a free-standing (010) film of 4 cation layers cut from polar orthorhombic (Pca21) Hf0.5Zr0.5O2 (polar axis c, Hf and Zr in alternate planes, with 2 H2O taken up on each face per 27 Å² cell) was studied in r2SCAN on r2SCAN+rVV10 geometries (remark: not checked against measurements), where its energy above the monoclinic bulk (space group P21/c), with H₂O referenced to the free molecule at 0 K equals -18.2 meV per cation.